First-principles data

Within r2SCAN on HSE06 geometries, Co on Al's site in wurtzite AlN (space group P63mc) (charge 0, spin 2, about Cs symmetry, nucleus: Al with 4 N at 1.89 to 1.90 Å, 3.11 Å from the atom with the most spin, mean of 2 alike) (remark: the isotropic part lacks core polarization) is found to have an isotropic hyperfine parameter a for ²⁷Al of 4.00 MHz and a ²⁷Al anisotropic hyperfine constant b (A∥ = a + 2b) of 0.81 MHz.